Computed values

Within HSE06, neutral antisite Ge on the Ca sublattice (GeCa) in tetragonal Ca2Cu4Ge3Zn (space group P-4m2) (30-atom host supercell) is found to have a density of electronic states g(E) within roughly 0.4 eV on either side of the Fermi level of 0.321 states/eV per atom.
Within r2SCAN, Na substituting for Sr in Sr2Ir3Rh (space group R-3m) (1 in 8) is found to have a density of electronic states g(E) within roughly 0.4 eV on either side of the Fermi level of 0.888 states/eV per atom.
tetragonal BMoW (space group P4/mbm) was studied in BEEF-vdW, where its density of electronic states g(E) within roughly 0.4 eV on either side of the Fermi level equals 0.593 states/eV per atom.
Within optB88-vdW, Zr3NbC4 (space group Cmmm) is found to have a density of electronic states g(E) within roughly 0.4 eV on either side of the Fermi level of 0.253 states/eV per atom.